rev-vdW-DF2//r²SCAN+rVV10 gives the reaction O-H* + SiH3(NiPr2) → O-SiH3* + HNiPr2 (SiH3(NiPr2) = (diisopropylamino)silane) on a-SiO2 (4.1 OH/nm²) (1.45 nm² cell) (remark: r2SCAN+rVV10 missed its lab check on barriers; one patch of a glass that a learned potential made; the reference surface relaxed to a lower form; the slab has a lower form) an activation barrier (from the adsorbed state) of 0.26 eV and a transition-state energy (relative to the separated reactants) of -0.79 eV.